Computed values

alpha-phase Al2O3 with a clean exposed (1-102) plane, ordered monolayer of the phosphonic acid C10H6F17O3P (R-PO(OH)2 → RPO3H* + H*, R = 1H,1H,2H,2H-perfluorodecyl, H* on a surface anion), areal density 2.74 nm⁻², 2-molecule supercell / optB88-vdW on rev-vdW-DF2 geometries (remark: not checked against measurements; protons moved, so the layer isn't quite the equation's product) / reaction energy per molecule (from the uncoated surface and the gas, negative if favourable) -5.22 eV
Q³ α-cristobalite SiO2(101) surface (4.9 SiOH nm⁻²), band of the bend of OH bonded to Si (mixed with the Si-O stretch of OH bonded to Si; motion of the slab's own bonds; 2 modes per cell) at the reacting site before the step O-HfI3* + H2O → O-HfI2(OH)* + HI (earlier: HfI4 binds at O-H and loses I as HI), lateral cell size 1.6 nm² / PBEsol (remark: not checked against measurements; rough, from few k-points) / infrared intensity (per cell, summed over both in-plane directions) 560 km/mol
Zn2SiO4 in non-crystalline form, reaction Zn-O + HF → Zn-F + H-O of one molecule with one Zn-O bond, attack at the Zn of one ZnO4 unit, on a typical 2.05 Å bond whose leaving O is linked to 1 Si and 2 Zn at 104° and 116° to it / transition-state theory on r²SCAN+rVV10 (remark: not checked against measurements; a learned potential made the glass; other bonds change too; rough, as the saddle's unstable mode wasn't resolved; no tunnelling or back reaction) / log10 of the prefactor in s⁻¹ (including the zero-point term, 25 °C) 12.7 / log10 of the prefactor in s⁻¹ (including the zero-point term, 400 °C) 12.7 / log10 of the prefactor in s⁻¹ (including the zero-point term, 900 °C) 12.7
gas-phase ligand exchange between SiHCl2CH2CH3 and Zn(C2H5)2 to form SiHCl(CH2CH3)2 and Zn(C2H5)Cl / transition-state theory with Eckart tunneling on ωB97M-V//ωB97X-D3(BJ) (remark: not checked against measurements) / log10 of the rate constant in cm³ molecule⁻¹ s⁻¹ (100 °C, high-pressure limit) -28.6 / log10 of the rate constant in cm³ molecule⁻¹ s⁻¹ (200 °C, high-pressure limit) -26.0 / log10 of the rate constant in cm³ molecule⁻¹ s⁻¹ (300 °C, high-pressure limit) -24.2 / log10 of the rate constant in cm³ molecule⁻¹ s⁻¹ (400 °C, high-pressure limit) -22.9
Si vacancy near the pseudomorphic Si0.75Ge0.25/Si(001) interface, depth in Si = 3.4 Å, relative to interface 1 / r2SCAN (remark: one site in one model; the same calculation in HSE06 missed its lab check) / transition level above valence band of Si0.75Ge0.25 (-1/-2) 0.40 eV
amorphous In-Zn-O with In:Zn = 2:1, In atom (bonded to 4 O at 2.05 to 2.08 Å), undefected host, quenched structure no. 7 / LAK on r²SCAN geometries (remark: such values missed their lab check, which had only other elements; a learned potential made the glass) / quadrupole coupling C_Q of ¹¹⁵In 170 MHz
Si(NH2)2(OH)-NHSiH3 + HF reaction in water (Si–N bond breaking, silicon nitride cluster model), 6 additional explicit water molecules, 1 M etchant, associative mechanism / ωB97M-V/SMD//B3LYP-D4 (remark: this method missed its lab check) / electronic energy of the reactant complex relative to the separated reactants -84.8 kJ/mol / electronic energy of the first transition state relative to the separated reactants (Si-O forms) -68.2 kJ/mol / electronic energy of the first intermediate relative to the separated reactants (adduct) -89.4 kJ/mol / electronic energy of the second transition state relative to the separated reactants (H transfer) -80.8 kJ/mol / electronic energy of the second intermediate relative to the separated reactants (adduct) -81.7 kJ/mol / electronic energy of the third transition state relative to the separated reactants (H transfer) -75.4 kJ/mol
ordered Mg0.125Zn0.875Se (#216), carbon atom occupying a selenium lattice site, ordered-alloy host, Wyckoff position 16e, coordinated by 3 Zn and 1 Mg (mean bond length 2.47 Å) / HSE06 / zero phonon line (hole capture at charge -2) 1.84 eV / relaxation energy (hole capture at charge -2) 0.48 eV / mean phonon energy (hole capture at charge -2) 38 meV / lower bound on the Huang Rhys factor (hole capture at charge -2) 12.5 / classical barrier to nonradiative capture (hole capture at charge -2) 0.98 eV / emission peak if radiative (hole capture at charge -2) 1.36 eV